DFT results

formula; space group; system; method; remark; result
tin lead silicide (Sn2PbSi5); Cmm2; -; rSCAN; -; density of electronic states g(E) within roughly 0.2 eV on either side of the Fermi level 0.046 states/eV per atom
intermetallic AgAu2; Immm; ε_biax = -3% in the (001) plane; TPSS; -; "density of electronic states g(E) within roughly 0.2 eV on either side of the Fermi level 0.274 states/eV per atom; avg. Fermi velocity vF 11.97 10⁵ m/s"
niobium tin sulfide (NbSnS4); P-6m2; -; r2SCAN+rVV10; -; density of electronic states g(E) within roughly 0.2 eV on either side of the Fermi level 0.533 states/eV per atom
VOCl; -; isolated sheet; AM05; -; "density of electronic states g(E) within roughly 0.2 eV on either side of the Fermi level 0.868 states/eV per atom; spin polarization near EF 99.98 %; maximum atom-resolved spin moment 1.894 μB"
LaSn3; Pm-3m; on the lattice of LaPb3; RPBE; -; density of electronic states g(E) within roughly 0.2 eV on either side of the Fermi level 0.704 states/eV per atom
ψ-In2Au3; -; ε_biax = +2.4% in the (0001) plane; vdW-DF-cx; -; density of electronic states g(E) within roughly 0.2 eV on either side of the Fermi level 0.295 states/eV per atom
VW; Cmmm; -4.5% biaxial strain in the (001) plane, other dimensions held; PBE; -; "density of electronic states g(E) within roughly 0.2 eV on either side of the Fermi level 0.776 states/eV per atom; avg. Fermi velocity vF 5.666 10⁵ m/s; strain energy per atom 120.2 meV/atom; half-trace of the in-plane stress tensor (compression negative) -31.36 GPa"
titanium molybdenum telluride (TiMoTe4); P-6m2; -; LDA; -; density of electronic states g(E) within roughly 0.2 eV on either side of the Fermi level 0.358 states/eV per atom
VWS2Se2; -; sheet, +4% uniaxial strain in its plane, at right angles to a shortest lattice vector; r2SCAN+SOC; -; density of electronic states g(E) within roughly 0.2 eV on either side of the Fermi level 0.491 states/eV per atom
TaScSe2Te2; P3m1; -; LDA (VWN); -; density of electronic states g(E) within roughly 0.2 eV on either side of the Fermi level 0.662 states/eV per atom
LiLaSb2; P4/nmm; -1.5% biaxial strain in the (001) plane; PBE; doubtful; density of electronic states g(E) within roughly 0.2 eV on either side of the Fermi level 0.163 states/eV per atom
zirconium niobium oxide (ZrNbO4); R-3m; -2.25% axial strain in the [11-20] direction; revTPSS; -; density of electronic states g(E) within roughly 0.2 eV on either side of the Fermi level 0.910 states/eV per atom